Computed values

[r2SCAN] Al9 Ni4 Sc11 (space group Cmmm, no. 65): volume = 18 Å³ per atom
[HSE06] Tl3Ac2NpS6 (space group C2/m): computed band gap = 2.3 eV